{"compound": "InGaSe₃", "space_group": "Cmc2₁, no. 36", "system": "two-dimensional structure, 2 monolayers", "method": "rVV10", "electron affinity (EA) [eV]": 5.39}